When the C(i) defect in corundum (Al2O3) (charge +2, atom: Al with 5 O at 1.84 to 2.04 Å and 1 C at 1.98 Å, 2.0 Å from the defect) is calculated with r2SCAN meta-GGA (remark: metastable, as the same atoms form a lower defect), the QTAIM atomic charge of Al in the ground state is 2.49 e and the Al Bader charge variation ΔQ with respect to the perfect lattice is -0.02 e.
We ran r2SCAN + T-matrix and Boltzmann transport on the Zr(Si) defect in 4H-SiC (P63mc, No. 186) (4H, Si(k) site, neutral charge state, defect concentration 1×10²⁰ cm⁻³) (remark: this method missed its lab check) and found that its phonon thermal conductivity normal to the c-axis at 300 K is 175 W m-1 K-1 and its c-axis lattice thermal conductivity κ_L at 300 K is 150 W m-1 K-1.
We ran transition-state theory on rev-vdW-DF2//r2SCAN+rVV10 on the reaction butanal → C4H7O* + H* (by C-H scission) on bare (110) face of tungsten (at a gas pressure of 10 Pa, in a 1.13 nm² simulation cell) (remark: this method missed its lab check on sticking probabilities; assumes that the H is carried off) and found that its log10 of the site-normalised net rate (s⁻¹) at 150 °C, parallel reactions not considered is 4.5, its log10 of the site-normalised net rate (s⁻¹) at 250 °C, parallel reactions not considered is 4.4, its log10 of the site-normalised net rate (s⁻¹) at 350 °C, parallel reactions not considered is 4.4 and its log10 of the site-normalised net rate (s⁻¹) at 450 °C, parallel reactions not considered is 4.4.
When vacancy-mediated migration of Ag in TiSi2 (Fddd, No. 70) (Ti-site substitutional–vacancy pair, vacancy also on the Ti site, a shortest and c longest axis) is calculated with RPBE on r2SCAN geometries (remark: the same calculation in r2SCAN missed its lab check; an upper bound), the extrinsic diffusion activation energy (fixed vacancy concentration) is 3.51 eV.
We ran LAK on r2SCAN geometries on GaAs (F-43m) with C replacing 3.12% of the Ga atoms (6.9×10²⁰ cm⁻³) (neutral dopants in a periodic supercell, undoped r2SCAN lattice parameters, without SOC) (remark: not checked against measurements) and found that its shift of the valence band maximum on doping, referenced to the host atomic cores is -0.023 eV, its band-unfolding weight of the VBM state is 97 % and its C character of the VBM is 0.5 %.
We ran PBEsol ΔSCF on r2SCAN+rVV10 geometries on a surface Cu atom (bonded to 2 O; 0.7 Å below the surface's top heavy atom; one of 12 alike) of clean Cu2O(111) slab (remark: its lab check passed, but had no case like this; another termination may be more stable; the surface is metastable, as it has a lower form; less sure, as electrons probably drifted into a level that the hole pulls down; less sure for a transition metal in a compound) and found that its copper 2p3/2 core-electron binding energy shift (ΔCEBE) from the same level in the substrate is 0.28 eV.
We ran rev-vdW-DF2//r2SCAN+rVV10 on the reaction H* + H* → H2(g) (recombinative desorption) at the two atoms of one dimer (C-H and C-H) on H-covered diamond(001)-2×1 (1.01 nm² cell) (remark: r2SCAN+rVV10 missed its lab check on barriers; a spin crossing wasn't calculated; its electronic state is in doubt; the saddle may be that of another motion) and found that its activation energy barrier (E_a) is 4.67 eV, its reverse activation energy from the adsorbed products is 1.17 eV and its energetic span of the reaction path, desorption included (largest rise from any state to a later one) is 4.67 eV.
We ran DFT (PBEsol) on CsCl-type YAg (r2SCAN-optimized geometry) and found that its ρ₀λ product (constant mean free path approximation) is 12.8 ×10⁻¹⁶ Ω m².
We ran rev-vdW-DF2 on a 6-layer stack of BN in Ab Bc Ca Ab Bc Ca stacking (sites labeled bottom to top, uppercase for anions and lowercase for cations) (remark: not checked against measurements) and found that its interlayer gap d between layers 1 and 2 from the bottom, measured between facing atomic planes is 3.272 Å, its interlayer gap d between layers 2 and 3 from the bottom, measured between facing atomic planes is 3.261 Å, its interlayer gap d between layers 3 and 4 from the bottom, measured between facing atomic planes is 3.260 Å, its interlayer gap d between layers 4 and 5 from the bottom, measured between facing atomic planes is 3.261 Å and its interlayer gap d between layers 5 and 6 from the bottom, measured between facing atomic planes is 3.272 Å.
We ran r2SCAN+rVV10 on rescaled r2SCAN geometries on B trapped at a vacancy in Ir (Fm-3m) (vacancies in equilibrium, under 1 bar each of B2H6 and H2, if no compound forms) (remark: not checked against measurements; beyond the dilute limit, so only a formal value) and found that its log₁₀ solubility of B (B/host atomic ratio) at 800 °C is -0.5.
When an O atom (bonded to 4 In; 2.99 Å from the defect) at an O vacancy holding two H (charge 0; as two H on metals; the missing O was bonded to 3 In and 1 Zn; nearest metals In at 2.1 Å, In at 2.2 Å, Zn at 2.3 Å, In at 3.1 Å and In at 3.2 Å) in amorphous oxide with a metal composition of In:Ga:Zn = 10:1:1 is calculated with r2SCAN meta-GGA (remark: not checked against measurements; a learned potential made the glass; with the core hole its sign may differ), the initial-state contribution to the O 1s binding energy shift from the average over O atoms in the defect-free film is -0.13 eV and the ΔE_B(O 1s, initial state) with respect to the same site in the defect-free cell is -0.02 eV.
When the reaction Pt(acac)2* + H* → Pt(acac)* + Hacac* on Si-terminated PtSi(011) (axes b < a < c) (Hacac: acetylacetone (enol), acac: acetylacetonate) is calculated with RPBE//rev-vdW-DF2 (remark: this method puts whole depositions too far uphill), the energy of reaction with all species adsorbed separately is -2.01 eV.